DFT results

r²SCAN gives Sc₃ZrCo₂ (Pmc2₁) a net moment of 0.00 μB/atom. r²SCAN predicts that Ba₂MgRh₄Sb₃ (P4̄m2) has a net moment of 0.08 μB/atom. r2SCAN+U gives InMoF₆ (R3̄) a net moment of 0.38 μB/atom. r²SCAN predicts that Sc₂Mg (Cmcm) has a net moment of 0.35 μB/atom. r2SCAN+U predicts that Sr4Ca3MnO8 (R-3m) has a net moment of 0.00 μB/atom. r2SCAN+U predicts that KCeO2 (R-3m) has a net moment of 0.00 μB/atom. r2SCAN+U predicts that Ni₃Sb(PO₄)₄ (Pm) has a net moment of 0.21 μB/atom. r²SCAN gives Sr₂Rh₄IrSb₃ (P4̄m2) a net moment of 0.00 μB/atom. r²SCAN predicts that LaSc₂Ag₂ (P4/mbm) has a net moment of 0.00 μB/atom. r²SCAN gives Ti2VGaC (P4/mmm) a net moment of 0.00 μB/atom. r²SCAN predicts that CaBiRuO₆ (P3̄1c) has a net moment of 0.00 μB/atom. r²SCAN predicts that Ni₂Ir (Immm) has a net moment of 0.81 μB/atom. r²SCAN predicts that La5Sn3C (P63/mcm) has a net moment of 0.10 μB/atom. r²SCAN predicts that LaIrZnAl (R3m) has a net moment of 0.06 μB/atom. r²SCAN predicts that Mn₄GeS₈ (F222) has a net moment of 0.00 μB/atom. r2SCAN+U predicts that LiVO(PO₄) (Pnma) has a net moment of 0.00 μB/atom.